PBEsol predicts that Ta3NbC2 (Pm) has a N(E) within ~0.2 eV of E_F of 0.262 states/eV per atom, a Hill shear modulus of 141.2 GPa, a VRH Young's modulus of 359.4 GPa, an isotropically averaged Drude plasma energy of 3.321 eV, a ρ × λ (directional average) of 24.16 10⁻¹⁶ Ω m² and a polycrystalline Poisson's ratio ν (Hill average) of 0.273. SOGGA predicts that Ta₄Mo (C2/m) has a N(E) within ~0.2 eV of E_F of 1.017 states/eV per atom. HSEsol gives ZrHf3C4 (Pmmm) a N(E) within ~0.2 eV of E_F of 0.086 states/eV per atom. r2SCAN+SOC gives Hf3TiC2Ge2 (P3m1) (remark: doubtful) a N(E) within ~0.2 eV of E_F of 0.348 states/eV per atom.